Simulation summary

Compound & Symmetry & System & Method & Remark & Result \\
\hline
polar orthorhombic (Pca21) HfO2 with Mg on 3.12% of the cation sites and Ta on 6.25% of the cation sites & - & stress-free, one quasi-random Hf29Ta2MgO64 cell & r2SCAN+rVV10 & - & effective coordination number of O 3.4; mean bond length of O 2.122 Å \\
H3PO4 attack on a GaF2(H2O)-NHGa(OH)2(H2O) cluster representing GaN with Ga–N bond rupture in aqueous medium & - & 3 further explicit waters, etchant at 1 mol/L, a path on which the metal first binds the new group & r2SCAN-D4/SMD//B3LYP-D4 & this method missed its lab check; includes the metal's uptake of water; the metal may hold too few waters; forms with a further bridge, which can be much lower, were left out & Gibbs energy of the reactant complex relative to the separated reactants (25 °C) -45.3 kJ/mol; Gibbs energy of the first transition state relative to the separated reactants (Ga-O forms, 25 °C) -23.1 kJ/mol; Gibbs energy of the intermediate relative to the separated reactants (with the bond whole and a new group other than water on the metal, 25 °C) -58.9 kJ/mol; Gibbs energy of the second transition state relative to the separated reactants (Ga-N breaks and 2 H transfers, 25 °C) 6.8 kJ/mol; Gibbs energy of the product complex relative to the separated reactants (25 °C) -86.7 kJ/mol \\
4H-carborundum & P63mc & Sc–Si defect pair (Sc(Si)–Si(C)), 4H polytype, charge 0, spin 1/2, on the quasi-cubic site of C and the quasi-cubic site of Si, about C3v symmetry, nucleus: C with 4 Si at 1.87 to 1.90 Å, 3.22 Å from the atom with the most spin, mean of 3 alike & DFT-HSE06 & - & principal ¹³C hyperfine value (smallest in size) 8.96 MHz; principal ¹³C hyperfine value (middle in size) 9.32 MHz; principal ¹³C hyperfine value (largest in size) 19.4 MHz; core-polarization part of the isotropic ¹³C hyperfine coupling -3.45 MHz \\
SiCl4(ads) → SiCl3(ads) + Cl(ads) over F-precovered (12.3 per nm²) Ru/Si-terminated RuSi(110) of the CsCl type & - & 0.97 nm² cell & harmonic transition-state theory on RPBE//rev-vdW-DF2 & the surface itself rearranges; the layer rearranges into a lower form than its reference; an adsorbed state may be short-lived; the layer has a lower arrangement that the search missed; counts from the reactant's rearranged layer; the top may be too high, as its layer is in a higher form than the reactant's; may include a further rebuilding of the surface; only an estimate, as no saddle converged; DFT didn't follow the whole path; the reactant is unbound in this method, so this means little & log10 of the forward rate constant in s⁻¹ (200 °C) -45.7; log10 of the forward rate constant in s⁻¹ (300 °C) -35.9; log10 of the forward rate constant in s⁻¹ (400 °C) -29.0 \\
a-InGaZnO (In:Ga:Zn = 1:4:1) & - & O atom (neighbours Ga at 1.90 Å (which has 4 O), Ga at 1.94 Å (5 O), Ga at 2.06 Å (5 O), Ga at 2.13 Å (5 O); 3.66 Å from the defect) at interstitial H (charge -1; as H on metal; nearest metals Ga at 1.6 Å, Ga at 1.6 Å, Ga at 2.5 Å, Ga at 3.1 Å and Ga at 3.3 Å) & LAK ΔSCF on r2SCAN geometries & not checked against measurements; a learned potential made the glass; usually not the lowest form at this charge; includes a lasting rearrangement of the glass; without the cell's charged background, about 0.2 eV higher per unit of positive charge & core-level O 1s binding-energy shift (relative to its element's mean in the defect-free film) 0.44 eV \\
cubic NbC (columbium carbide) & Fm-3m & Cd diffusion via vacancies, on C's site, paired with a vacancy of C & RPBE on r2SCAN geometries & not checked against measurements; the ideal crystal is unstable in this method & solute-vacancy binding energy (positive if they attract) 0.01 eV \\
a-InGaZnO (In:Ga:Zn = 1:1:4) & - & O atom (bonded to 1 Ga and 2 Zn; 3.08 Å from the defect) at interstitial H (charge +1; as a hydroxyl; nearest metals Zn at 2.4 Å, Zn at 2.5 Å, Zn at 2.5 Å, Zn at 2.7 Å and In at 3.2 Å) & DFT-r2SCAN & not checked against measurements; a learned potential made the glass; without the cell's charged background, about 0.2 eV higher per unit of positive charge; with the core hole its sign may differ & initial-state O 1s binding-energy shift (relative to its element's mean in the defect-free film) 0.32 eV; initial-state O 1s binding-energy shift (relative to the same atom without the defect) 0.24 eV \\
reaction Al(CH3CH(CH2)CH3)3I* + Cu* → Al(CH3CH(CH2)CH3)2I* + Cu(CH3CH(CH2)CH3)* on Al/Cu-terminated η2-CuAl(001) (axes b < c < a) & - & - & r2SCAN+rVV10//rev-vdW-DF2 & this method puts whole depositions too far uphill & reaction energy (each species adsorbed separately) -1.18 eV \\
rhombohedral diantimony tritelluride & - & Ca incorporated on the Sb sublattice, with the pure elements as reservoirs & r2SCAN+rVV10 with HSE06 band edges & an unsure finite-size correction; not checked against measurements & formation energy with Fermi level in mid gap -3.35 eV; most stable charge with Fermi level in mid gap -1 e \\
zincblende indium monoarsenide & - & Mn incorporated on the In sublattice, charge -1, 5 unpaired electrons, no free-carrier scattering, 1e20 defects/cm³ & PBEsol (partly with r2SCAN force constants) + T-matrix and Boltzmann transport & the same calculation in r2SCAN missed its lab check on dopants that give free carriers; leaves out scattering by the defect's spin or reorientation; the change in the bonds probably reaches beyond the atoms calculated; the host's gap nearly or wholly closes in this functional & lattice thermal conductivity at 300 K (with only the defect's mass change) 18.1 W/(m K) \\
cubic PtAl2 (platinum dialuminide) & Fm-3m & Mn incorporated on the Pt sublattice, rich limits set by the pure elements or spontaneous vacancies, ignoring other compounds & RPBE on r2SCAN geometries & not checked against measurements & solution energy (Pt-rich, Mn from bulk Mn) 3.12 eV; solution energy (Al-rich, Mn from bulk Mn) 0.48 eV \\
amorphous In-Ga oxide (In:Ga = 1:1) & - & O atom (bonded to 3 In and 1 Ga; 3.15 Å from the defect) at an O vacancy holding two H (charge 0; as two H on metals; the missing O was bonded to 3 In and 1 Ga; nearest metals In at 1.9 Å, In at 2.1 Å, Ga at 2.4 Å, In at 2.5 Å and In at 3.9 Å) & HSE06 on r2SCAN geometries & such values missed their lab check; a learned potential made the glass & quadrupole coupling C_Q of ¹⁷O -2.57 MHz \\